optB86b-vdW run on PbSiGe₂ (P4̄m2, No. 115) finished: formation enthalpy = 0.2 eV per atom
revPBE run on Zr5C2N3 (R-3m) (remark: doubtful: it includes the strain energy of another functional's geometry) finished: formation enthalpy = -1.4 eV per atom
DFT-r2SCAN run on Al₂NP (P3̄m1, No. 164) (remark: doubtful: it includes the strain energy of another functional's geometry) finished: formation enthalpy = -0.3 eV per atom
DFT-PBEsol run on Sr₂TaSnO₆ (P4/mmm, No. 123) (remark: doubtful: it includes the strain energy of another functional's geometry) finished: formation enthalpy = -2.6 eV per atom